Simulation summary

Compound, Space group, System, Method, Remark, Theoretical gap between filled and empty levels [eV]
Sn2Ge7Si7, "C2, monoclinic", "V(Ge)× (site 4 of 4), 32-site supercell", GGA-PBEsol, -, 0.000
SiGe, "R3m, rhombohedral", "P(Ge) (site 2 of 7), 14.3% P-doped", GGA-PBEsol, -, 0.000
1T-SnSSe, -, "As(Se), 25% As-doped", rev-vdW-DF2, -, 0.000
B2AsSb, R3m, "neutral B interstitial, 28-atom cell", revPBE+D3(BJ), -, 0.000
chalcopyrite CuInSe2, -, "V(In)×, 32-site supercell", PBE+rVV10L, -, 0.000
BaPbZr2O6, "Amm2, orthorhombic", "V(O)× (site 4 of 4), 30-site supercell", HSE06@PBE, -, 2.586
GeSi3, "R3m, rhombohedral", "As(Ge), +4.5% (0001) biaxial strain ({111} of the parent cubic lattice), 25% As-doped", r²SCAN, -, 0.000
InGa5P2As4, "P3m1, trigonal", "Ge(Ga) (site 5 of 5), substituted fraction x = 1/15", GGA-PBE, -, 0.000
Mo2Se3Te, "P-3m1, trigonal", "Br(Te), substituted fraction x = 1/6", DFT-LDA, -, 0.000
Bi2Sb2Se3Te3, "P1, triclinic", "Te(Se)× (next to 1 Bi and 2 Sb), 30-site supercell", DFT-LDA, -, 0.183
ZrS2, -, "Se(S) in a sheet, substituted fraction x = 1/24", HSE, -, 1.842
Al3As2Sb, "P3m1, trigonal", "Sn(Sb), substituted fraction x = 1/4", GGA-PBE, "doubtful: the moment doesn't fit the electron count, so bands are partly filled on this k-mesh", 0.000